| crystal | symmetry | system | functional | remark | result |
|---|---|---|---|---|---|
| PbAu$_{3}$Mg$_{4}$ | R$\bar{3}$m | - | DFT-PBEsol | without LO-TO splitting | highest optical phonon frequency at Γ 240 cm⁻¹ |
| AgPd$_{2}$La$_{8}$ | C2/m | - | PET-MAD-S 1.6 (machine-learned potential) | - | E$_{form}$ -0.33 eV/atom |
| Ga2AsSb | P3m1 | - | DFT-PBEsol | - | mean atomic volume 25.6 Å³/atom |
| Ga$_{2}$VZr$_{3}$C$_{2}$ | P$\bar{3}$m1 | - | DFT-r2SCAN | - | E$_{form}$ -0.73 eV/atom |
| SnBa | P6$_{3}$/mmc | - | DFT-HSE06 | doubtful: it includes the strain energy of another functional's geometry | E$_{form}$ -0.52 eV/atom |
| AlP | P63/mmc | - | DFT-PBEsol | - | density of states N(E) averaged over approximately E$_{F}$ ± 0.2 eV 0.166 states/eV per atom; ⟨v$_{F}$⟩ 4.405 10⁵ m/s |
| Cr$_{4}$LaSe$_{8}$ | R$\bar{3}$m | no spin | LAK | - | theoretical bandgap 0.00 eV |
| IrV$_{2}$ | I4/mmm | - | PET-OMat-S (machine-learned potential) | - | mean atomic volume 13.7 Å³/atom |